DFT results

Nb3CrSb8 in Pm was studied in r2SCAN, where its largest atomic moment equals 3.08 μB, its magnetisation equals 0.00 T, its size of the spin polarisation at Fermi level equals 0.00 % and its lead of parallel spins over the best other order equals -23 meV per magnetic atom.